| Formula | Symmetry | System | Functional | Remark | Result |
|---|---|---|---|---|---|
| orthorhombic RuZrP | - | (010) slab, 3.9 Å film | DFT (r2SCAN) | doubtful: it includes the strain energy of another functional's geometry | surface energy γ 2.29 J/m^2 |
| Al6WTi | C2/m | neutral W_Al (next to 8 Al, 1 Ti and 3 W), 24-atom cell, from the pure elements | AM05 | doubtful: it includes the strain energy of another functional's geometry | formation enthalpy 2.16 eV |
| SrSnO2 | P21/m | (010) surface, 6.6 Å film | PET-OMAD-S (machine-learned potential) | - | surface energy γ 0.53 J/m^2 |
| Pd4Se3O | I-42m | - | DFT (LDA) | - | V/N 17.8 Å³/atom |
| Zr3HfO8 | P-4m2 | La_Zr (site 1 of 2), 16.7% La | PW91 | doubtful: the moment doesn't fit the electron count, so bands are partly filled on this k-mesh | net magnetic moment of the simulation cell (spin only) 0.749 μ_B; maximum site-projected spin moment 0.084 μ_B |
| CuAl2 | P-3m1 | Fe_Cu, 1 in 9 | DFT (r2SCAN) | - | cell length a 2.814 Å; c-axis lattice parameter 6.215 Å; average distance from the dopant site to its 12 nearest neighbors 2.686 Å; volumetric strain based on volume per atom -0.444 % |
| Ti2CN | R-3m | O substituting for N, 25% O | DFT-PBE | - | density of states within about 0.4 eV of the Fermi energy 0.346 states/eV per atom |
| NiIr3 | Pm-3m | - | DFT (LDA) | - | net magnetic moment μ 0.31 μB/atom |
| In3Ga2P4As | R3m | (11-20) surface, 8.2 Å film | DFT-PBEsol | - | E_vac − E_CBM 3.81 eV |
| NbTaC | P3m1 | - | DFT-PBEsol | - | V/N 13.7 Å³/atom |
| LiNa3H4 | Pm-3m | - | DFT (LDA) | doubtful: it includes the strain energy of another functional's geometry | E_form -0.32 eV per atom |
| RbBr | P4/mmm | Se_Br, under +1% of biaxial strain in the (001) plane, 6.25% Se | DFT (LDA) | - | net magnetic moment of the simulation cell (spin only) 0.996 μ_B; maximum site-projected spin moment 0.445 μ_B |